Simulation summary

Calculations on an O vacancy in amorphous In-Ga-Zn oxide (In:Ga:Zn = 2:1:1) (171-atom sample no. 7) with DD-PBE0 + transition-state theory with r2SCAN prefactors (remark: a learned potential made the glass; not checked against measurements; corrected for the glass's own relaxation) yield a base-10 logarithm of the defect diffusivity in cm²/s at 100 °C in the +2 charge state of -18.7, a base-10 logarithm of the defect diffusivity in cm²/s at 200 °C in the +2 charge state of -15.0, a base-10 logarithm of the defect diffusivity in cm²/s at 300 °C in the +2 charge state of -12.7 and a base-10 logarithm of the defect diffusivity in cm²/s at 400 °C in the +2 charge state of -11.0.
Calculations on interstitial H in amorphous In-Ga-Zn oxide (In:Ga:Zn = 1:3:2) (168-atom sample no. 8) with DD-PBE0 + transition-state theory with r2SCAN prefactors (remark: a learned potential made the glass; the activation energy is too high, to judge by measurements) yield a base-10 logarithm of the defect diffusivity in cm²/s at 100 °C in the +1 charge state of -17.3, a base-10 logarithm of the defect diffusivity in cm²/s at 200 °C in the +1 charge state of -14.0, a base-10 logarithm of the defect diffusivity in cm²/s at 300 °C in the +1 charge state of -11.8 and a base-10 logarithm of the defect diffusivity in cm²/s at 400 °C in the +1 charge state of -10.3.
Calculations on oxygen vacancy in amorphous Ga–Zn–O (Ga:Zn = 5:1) (174-atom supercell, sample 2) with r2SCAN + transition-state theory (remark: a learned potential made the glass; not checked against measurements) yield a base-10 logarithm of the defect diffusivity in cm²/s at 100 °C in the +2 charge state of -21.4, a base-10 logarithm of the defect diffusivity in cm²/s at 200 °C in the +2 charge state of -17.2, a base-10 logarithm of the defect diffusivity in cm²/s at 300 °C in the +2 charge state of -14.5 and a base-10 logarithm of the defect diffusivity in cm²/s at 400 °C in the +2 charge state of -12.6.
Calculations on oxygen vacancy in amorphous indium–gallium–zinc oxide (In:Ga:Zn atomic ratio 1:3:6) (154-atom supercell, sample 2) with r2SCAN + transition-state theory (remark: a learned potential made the glass; not checked against measurements; corrected for the glass's own relaxation) yield a base-10 logarithm of the defect diffusivity in cm²/s at 100 °C in the +2 charge state of -23.8, a base-10 logarithm of the defect diffusivity in cm²/s at 200 °C in the +2 charge state of -18.9, a base-10 logarithm of the defect diffusivity in cm²/s at 300 °C in the +2 charge state of -15.8 and a base-10 logarithm of the defect diffusivity in cm²/s at 400 °C in the +2 charge state of -13.6.
Calculations on H interstitial in amorphous In-Ga-O (In:Ga = 1:1) (180-atom supercell, sample 7) with HISS + transition-state theory with r2SCAN prefactors (remark: a learned potential made the glass; the activation energy is too high, to judge by measurements) yield a base-10 logarithm of the defect diffusivity in cm²/s at 100 °C in the +1 charge state of -25.6, a base-10 logarithm of the defect diffusivity in cm²/s at 200 °C in the +1 charge state of -20.4, a base-10 logarithm of the defect diffusivity in cm²/s at 300 °C in the +1 charge state of -17.0 and a base-10 logarithm of the defect diffusivity in cm²/s at 400 °C in the +1 charge state of -14.6.
With DD-PBE0 + transition-state theory with r2SCAN prefactors, we obtain for oxygen vacancy in amorphous In–Zn–O (In:Zn = 1:1) (162-atom supercell, sample 4) (remark: a learned potential made the glass; not checked against measurements; the highest saddle's energy is only estimated) a base-10 logarithm of the defect diffusivity in cm²/s at 400 °C, Fermi energy at the conduction band edge, with trapping at charge 0 of -12.3.
Calculations on oxygen vacancy in amorphous indium–gallium–zinc oxide (In:Ga:Zn atomic ratio 1:4:1) (174-atom supercell, sample 1) with HISS + transition-state theory with r2SCAN prefactors (remark: a learned potential made the glass; not checked against measurements; corrected for the glass's own relaxation; a lower path may be missing) yield a base-10 logarithm of the defect diffusivity in cm²/s at 100 °C in the +2 charge state of -35.4, a base-10 logarithm of the defect diffusivity in cm²/s at 200 °C in the +2 charge state of -28.6, a base-10 logarithm of the defect diffusivity in cm²/s at 300 °C in the +2 charge state of -24.1 and a base-10 logarithm of the defect diffusivity in cm²/s at 400 °C in the +2 charge state of -21.0.
With HISS + transition-state theory with r2SCAN prefactors, we obtain for oxygen vacancy in amorphous indium–gallium–zinc oxide (In:Ga:Zn atomic ratio 4:2:3) (168-atom supercell, sample 3) (remark: a learned potential made the glass; not checked against measurements; corrected for the glass's own relaxation) a base-10 logarithm of the defect diffusivity in cm²/s at 100 °C, Fermi energy at the conduction band edge, with trapping at charge 0 of -24.9, a base-10 logarithm of the defect diffusivity in cm²/s at 200 °C, Fermi energy at the conduction band edge, with trapping at charge 0 of -19.8, a base-10 logarithm of the defect diffusivity in cm²/s at 300 °C, Fermi energy at the conduction band edge, with trapping at charge 0 of -16.5 and a base-10 logarithm of the defect diffusivity in cm²/s at 400 °C, Fermi energy at the conduction band edge, with trapping at charge 0 of -14.2.
Calculations on oxygen vacancy in amorphous indium–gallium–zinc oxide (In:Ga:Zn atomic ratio 10:1:1) (177-atom supercell, sample 5) with DD-PBE0 + transition-state theory with r2SCAN prefactors (remark: a learned potential made the glass; not checked against measurements) yield a base-10 logarithm of the defect diffusivity in cm²/s at 100 °C in the +2 charge state of -18.8, a base-10 logarithm of the defect diffusivity in cm²/s at 200 °C in the +2 charge state of -15.5, a base-10 logarithm of the defect diffusivity in cm²/s at 300 °C in the +2 charge state of -13.3 and a base-10 logarithm of the defect diffusivity in cm²/s at 400 °C in the +2 charge state of -11.8.
With HISS + transition-state theory with r2SCAN prefactors, we obtain for a-InGaZnO4 (cooled at 3 K/ps) with interstitial H (168-atom supercell, sample 2) (remark: a learned potential made the glass; the activation energy is too high, to judge by measurements; the highest saddle's energy is only estimated) a base-10 logarithm of the defect diffusivity in cm²/s at 100 °C in the +1 charge state of -20.4, a base-10 logarithm of the defect diffusivity in cm²/s at 200 °C in the +1 charge state of -16.3, a base-10 logarithm of the defect diffusivity in cm²/s at 300 °C in the +1 charge state of -13.6 and a base-10 logarithm of the defect diffusivity in cm²/s at 400 °C in the +1 charge state of -11.7.
Calculations on an O vacancy in amorphous In-Ga-Zn oxide (In:Ga:Zn = 4:1:1) (174-atom sample no. 3) with HISS + transition-state theory with r2SCAN prefactors (remark: a learned potential made the glass; not checked against measurements) yield a base-10 logarithm of the defect diffusivity in cm²/s at 100 °C in the +2 charge state of -14.8, a base-10 logarithm of the defect diffusivity in cm²/s at 200 °C in the +2 charge state of -12.0, a base-10 logarithm of the defect diffusivity in cm²/s at 300 °C in the +2 charge state of -10.2 and a base-10 logarithm of the defect diffusivity in cm²/s at 400 °C in the +2 charge state of -9.0.
Calculations on oxygen vacancy in amorphous In–Ga–O (In:Ga = 3:1) (180-atom supercell, sample 8) with HSE06 + transition-state theory with r2SCAN prefactors (remark: a learned potential made the glass; not checked against measurements; corrected for the glass's own relaxation) yield a base-10 logarithm of the defect diffusivity in cm²/s at 100 °C in the +2 charge state of -21.4, a base-10 logarithm of the defect diffusivity in cm²/s at 200 °C in the +2 charge state of -16.8, a base-10 logarithm of the defect diffusivity in cm²/s at 300 °C in the +2 charge state of -13.8 and a base-10 logarithm of the defect diffusivity in cm²/s at 400 °C in the +2 charge state of -11.7.